Computed values

β′-ZnAg [Pm-3m, No. 221], +1% uniaxial strain along [111]
functional: PBE+SOC
calculated Eg: 0.00 eV
experiment: unstrained ZnAg (phase not stated): band gap 0 eV (metallic, no gap)

Sn3GeTe4 [R3m, No. 160]
functional: PBE0
calculated Eg: 0.93 eV

NiIr2Ru [P3m1, No. 156]
functional: r2SCAN
calculated Eg: 0.00 eV

lithium nitrate (LiNO3) [R3m, No. 160]
functional: HSE06@PBE
calculated Eg: 4.66 eV